Formula, System, Functional, Remark, "Energy change of the surface reaction, each species adsorbed on its own [eV]"
reaction Ru(PhEt)(chd)* + O* → Ru(PhEt)* + cyclo[CH(O)CH2CH2CHCHCH]* on Ru(10-15), "PhEt: ethylbenzene, chd: 1,3-cyclohexadiene", r²SCAN+rVV10//rev-vdW-DF2, this method puts whole depositions too far uphill; a bond is so stretched that an adsorbate may be little more than its pieces, 0.45
reaction Mo(Cp)* + O* → Mo* + cyclo[CH(O)CHCHCHCH]* on Mo(321), -, RPBE//rev-vdW-DF2, this method puts whole depositions too far uphill, 1.40